{"formula": "BiCdCaF", "sg": "P4/nmm", "case": "Sn_Bi, 1 of 8 replaced", "xc": "DFT (r2SCAN)", "substitutional energy [eV]": 0.2}
{"formula": "titanium", "sg": "P6/mmm", "case": "Ta_Ti (11-fold site), 1 of 36 replaced", "xc": "optB86b-vdW", "remark": "doubtful: it includes the strain energy of another functional's geometry", "substitutional energy [eV]": 0.3}
{"formula": "w-BN", "sg": "P63mc", "case": "Si substituting for B, 1 in 18", "xc": "MACE-MPA-0 (machine-learned potential)", "substitutional energy [eV]": 3.8}
{"formula": "Zr2Rh", "sg": "I4/mcm", "case": "Ni substituting for Rh, 1 in 8", "xc": "MACE-MPA-0 (machine-learned potential)", "substitutional energy [eV]": 0.8}
{"formula": "Sn3GaHf5", "sg": "P63/mcm", "case": "Sc_Hf (8-fold site), 1 of 20 replaced", "xc": "DFT-PBE", "remark": "doubtful: it includes the strain energy of another functional's geometry", "substitutional energy [eV]": -0.2}
{"formula": "In3NP2", "sg": "Pm", "case": "C_N (site 2 of 2), 1 of 4 replaced", "xc": "MACE-MPA-0+D3(BJ) (machine-learned potential)", "substitutional energy [eV]": 1.8}
{"formula": "AlInN2", "sg": "P3m1", "case": "Fe_Al, 1 in every 9, with +1.6% equibiaxial strain parallel to (0001) in the ordered crystal's frame", "xc": "PET-OMat-S (machine-learned potential)", "substitutional energy [eV]": 3.6}
{"formula": "TiTaNbAl9", "sg": "Fmm2", "case": "Ga substituting for Al (next to 8 Al, 1 Nb, 1 Ta and 2 Ti), 1 in 27", "xc": "PET-OMat-S (machine-learned potential)", "substitutional energy [eV]": 0.1}
{"formula": "TaSiC2", "sg": "P63mc", "case": "Cr_Ta, 1 of 8 replaced", "xc": "DFT-PBE", "substitutional energy [eV]": 0.6}
{"formula": "wurtzite AlN", "sg": "P63mc", "case": "As substituting for N, 1 in 18", "xc": "PBE+D3", "remark": "doubtful: it includes the strain energy of another functional's geometry", "substitutional energy [eV]": 5.1}
{"formula": "HgCd2S3", "sg": "P3m1", "case": "In_Hg (site 2 of 2), 1 of 6 replaced", "xc": "MACE-MPA-0 (machine-learned potential)", "substitutional energy [eV]": -0.8}
{"formula": "MgCuP", "sg": "Pnma", "case": "Pb substituting for Cu, 1 in 8", "xc": "PET-OMat-S (machine-learned potential)", "substitutional energy [eV]": 3.2}
{"formula": "NbTi2N3", "sg": "I4/mmm", "case": "Ta_Nb, 1 of 5 replaced", "xc": "DFT-PBEsol", "substitutional energy [eV]": 0.0}
{"formula": "MoPO5", "sg": "P4/n", "case": "Si_P, 1 of 4 replaced", "xc": "DFT-PBEsol", "substitutional energy [eV]": -1.5}
{"formula": "CdPb3Te4", "sg": "R-3m", "case": "In_Cd, 1 of 4 replaced", "xc": "PET-OMat-S (machine-learned potential)", "substitutional energy [eV]": 0.0}
{"formula": "Al10MoW", "sg": "P312", "case": "Pb_Al (site 2 of 5), 1 of 30 replaced", "xc": "PET-OMat-S (machine-learned potential)", "substitutional energy [eV]": 2.6}